Calculated properties

| crystal | symmetry | system | functional | remark | energy of substitution [eV] |
|---|---|---|---|---|---|
| trigonal GaAs (gallium arsenide) | #156 | Fe_{Ga} defect, 1-in-18 replacement | PBE | doubtful | 1.69 |
| Cd2SeTe | R3m | I substituting for Te, under -1.2% of biaxial strain in the (0001) plane ({111} on the underlying cubic axes), 1 in 7 | r2SCAN+D4 | - | 0.56 |
| tetragonal ordered Ge₀.₅Si₀.₅O₂ | #113 | B_{Ge} defect, 1-in-4 replacement | PBE | doubtful: it includes the strain energy of another functional's geometry | 1.61 |
| hexagonal KMo₂AgC₂ | #187 | Pt_{Ag} defect, 1-in-4 replacement | RPBE | doubtful: it includes the strain energy of another functional's geometry | -0.80 |
| monoclinic ordered Ga₁.₅Al₀.₅O₃ | #8 | Sc_{Ga} defect (site 3 of 3), 1-in-9 replacement | PET-OMAD-S+D3(BJ) (machine-learned potential) | - | -3.37 |
| monoclinic ordered Hf₀.₅Zr₀.₅Br₄ | #3 | Te_{Br} defect (site 2 of 4), 1-in-32 replacement | PET-OMat-S+D3(BJ) (machine-learned potential) | - | 2.92 |
| trigonal NbWS₂Se₂ | #156 | Sb_{Nb} defect, 1-in-4 replacement | PET-OMat-S (machine-learned potential) | doubtful: it includes the strain energy of another functional's geometry | 4.36 |
| Ge3Si5 | Pm | C substituting for Ge (site 2 of 3), 1 in 12 | MACE-MPA-0 (machine-learned potential) | - | 1.70 |
| trigonal TiSi₂C₃ | #156 | Ta_{Ti} defect (site 1 of 2), 1-in-8 replacement | AM05 | doubtful: it includes the strain energy of another functional's geometry | 0.84 |
| trigonal ScAgGe | #157 | Ga_{Ge} defect (next to 6 Ag and 3 Sc), 1-in-18 replacement | PBEsol | - | 0.13 |
| YScSiO5 | C2 | F substituting for O (site 3 of 10), 1 in 20 | SevenNet-0 (machine-learned potential) | - | 1.08 |
| cubic La₄Pb₃ | #220 | Ag_{Pb} defect, 1-in-12 replacement | PBEsol | - | 1.68 |
| tetragonal CoGa₂O₄ (cobalt gallate) | #141 | Sb_{Co} defect, 1-in-4 replacement | r2SCAN | doubtful: it includes the strain energy of another functional's geometry | 3.53 |
| cubic ordered Si₀.₈₇₅Ge₀.₁₂₅ | #215 | Ga_{Ge} defect, 1-in-4 replacement | WC | doubtful: it includes the strain energy of another functional's geometry | 0.50 |
| trigonal CdS (cadmium sulfide) | #164 | Zn_{Cd} defect, 1-in-18 replacement | PBE+D3(BJ) | doubtful: it includes the strain energy of another functional's geometry | 0.17 |
| cubic Li₂MgSi | #215 | Pt_{Li} defect (site 1 of 3), 1-in-16 replacement | LDA | doubtful: it includes the strain energy of another functional's geometry | -0.98 |
| tetragonal GeCS₄ | #82 | Al_{Ge} defect, 1-in-5 replacement | LDA | - | -0.89 |
| nickel orthosilicate spinel | - | B_{Si} defect, 1-in-4 replacement | PBEsol | doubtful | 2.67 |
| hexagonal Cu₃Sn | #194 | Zn_{Sn} defect, 1-in-6 replacement | PBEsol | doubtful | 0.05 |
| orthorhombic TiSiO₄ (titanium orthosilicate) | #65 | Cl_{O} defect (next to 1 Si and 2 Ti), 1-in-16 replacement | r2SCAN | doubtful: it includes the strain energy of another functional's geometry | 4.62 |
| α-alumina | #167 | P_{O} defect, 1-in-24 replacement | PBEsol | doubtful: it includes the strain energy of another functional's geometry | 10.31 |
| trigonal In₂AlSb₃ | #156 | Ga_{Al} defect, 1-in-4 replacement | PET-OMat-S (machine-learned potential) | - | 0.02 |
| BiSb3S3Te3 | - | Sn substituting for Sb (site 2 of 3) in a sheet, 1 in 6 | PET-OMat-S+D3(BJ) (machine-learned potential) | - | -0.23 |
| rhombohedral NaLiN₂O₆ | #148 | Cd_{Li} defect, 1-in-4 replacement | SevenNet-l3i5 (machine-learned potential) | - | 1.91 |
| rhombohedral TiTaC₂ | #166 | Cl_{C} defect, 1-in-14 replacement | SCAN | doubtful: it includes the strain energy of another functional's geometry | 1.91 |
| trigonal NbReS₃Te | #156 | Bi_{Te} defect, 1-in-4 replacement | PET-MAD-S 1.6 (machine-learned potential) | doubtful: it includes the strain energy of another functional's geometry | 0.06 |
| monoclinic CoPtNiAl₃ | #12 | Pd_{Pt} defect, 1-in-4 replacement | PET-OMat-S (machine-learned potential) | - | 0.25 |
| trigonal HfVS₄ | #164 | Nb_{V} defect, 1-in-4 replacement | rev-vdW-DF2 | - | -0.78 |
| ZnSiN2 | R3m | Ga substituting for Zn, 1 in 7 | PBE | - | 0.23 |
| L12 PdCu₃ | - | Pt_{Pd} defect, 1-in-8 replacement | WC | doubtful: it includes the strain energy of another functional's geometry | -0.18 |
| Si3C2Ge | P21 | P substituting for C (site 1 of 2), 1 in 8 | PET-OMat-S (machine-learned potential) | - | 0.19 |
| orthorhombic AgTlSe | #62 | As_{Se} defect, 1-in-8 replacement | LDA | doubtful: it includes the strain energy of another functional's geometry | 1.33 |